Ni7Cu6AlGe2 (Pmmm) was studied in r2SCAN, where its ΔEf equals -0.18 eV/atom.
TiNi2Pt (Cmcm) was studied in r2SCAN, where its D_calc equals 11.81 g/cm3, its signed distance to the hull of all other phases (positive above) equals -19 meV atom⁻¹, its cohesive energy per atom equals 5.58 eV/atom and its density of states at the Fermi energy equals 0.23 per eV per atom.